Simulation summary

crystal	symmetry	system	method	remark	result
2H-WSe2	-	substitutional ruthenium impurity at the tungsten site (Ru(W))	r2SCAN+rVV10	the spin is unsure	number of unpaired electrons (q = +2) 0.0; number of unpaired electrons (q = +1) 1; number of unpaired electrons (q = 0) 0.0; local magnetic moment on the Ru atom in charge state +1, within its PAW sphere 0.30 μ_B
h-BN	-	magnesium in an interstitial position (Mg(i))	r2SCAN+rVV10	a lower state may be missing	number of unpaired electrons (q = +2) 0.0; number of unpaired electrons (q = +1) 1; local magnetic moment on the Mg atom in charge state +1, within its PAW sphere 0.09 μ_B
beta-Si3N4	P63/m	C on N's site, on the 2c site with 3 Si neighbours at a mean 1.73 Å	DFT-r2SCAN	-	number of unpaired electrons (q = +1) 0.0; number of unpaired electrons (q = 0) 1; number of unpaired electrons (q = -1) 0.0; local magnetic moment on the C atom in charge state 0, within its PAW sphere 0.39 μ_B
orthorhombic Ta3N5	-	substitutional zinc impurity at the tantalum site (Zn(Ta)), 8f site, 6-fold N coordination, ⟨d⟩ = 2.09 Å	DFT-r2SCAN	-	number of unpaired electrons (q = +1) 0.0; number of unpaired electrons (q = 0) 1; number of unpaired electrons (q = -1) 0.0; number of unpaired electrons (q = -3) 0.0
ZrHfO4	Cmmm, no. 65	magnesium in an interstitial position (Mg(i))	DFT-r2SCAN	a lower state may be missing	number of unpaired electrons (q = +2) 0.0; number of unpaired electrons (q = +1) 1
InP	-	arsenic in an interstitial position (As(i))	r2SCAN+rVV10	the spin is unsure; a lower state may be missing	number of unpaired electrons (q = +3) 0.0
cubic TiSrO3	Pm-3m, no. 221	substitutional zinc impurity at the titanium site (Zn(Ti))	DFT-r2SCAN	-	number of unpaired electrons (q = 0) 0.0; number of unpaired electrons (q = -1) 1; number of unpaired electrons (q = -2) 0.0
C-type Y2O3	-	substitutional silicon impurity at the oxygen site (Si(O))	DFT-r2SCAN	-	number of unpaired electrons (q = -2) 0.0